Computed values

| crystal | space group | case | theory | cubic forces at classical thermal displacements percent of harmonic | four phonon percent of heat carrying phonons scattering | tunnelling percent of conductivity |
|---|---|---|---|---|---|---|
| V3Se4 | C2/m | at 600 K | r2SCAN | 24 | 8 | 5 |
| Rb$_{2}$Zr$_{3}$OF$_{12}$ | R$\bar{3}$m | temperature: 600 K | r2SCAN | 22 | 18 | 58 |
| Fe$_{3}$TeO$_{8}$ | P2 | temperature: 300 K | r2SCAN+U | 14 | 2 | 3 |
| NiPS$_{3}$ | R$\bar{3}$ | temperature: 600 K | r2SCAN+rVV10 | 22 | 9 | 5 |
| InSe | C2/m | at 300 K | r2SCAN+rVV10 | 19 | 13 | 2 |
| SrCa2S3 | P-3m1 | at 600 K | r2SCAN | 25 | 18 | 5 |
| Ba2ZnIrO6 | Fm-3m | for T = 300 K | r2SCAN | 19 | 13 | 6 |
| BaCoTeO$_{6}$ | C2 | temperature: 300 K | r2SCAN+U | 15 | 5 | 3 |
| HfTi$_{2}$Ni$_{3}$PdAs$_{4}$ | Pm | temperature: 300 K | r2SCAN | 18 | 3 | 3 |
| wurtzite-stannite Cu$_{2}$MgSiS$_{4}$ | - | temperature: 600 K | r2SCAN | 29 | 21 | 12 |
| NaGe$_{2}$N$_{3}$ | Cmc2$_{1}$ | temperature: 300 K | r2SCAN | 14 | 6 | 1 |
| FeSn$_{2}$(BO$_{3}$)$_{2}$ | C2/m | temperature: 300 K | r2SCAN+U+rVV10 | 14 | 10 | 10 |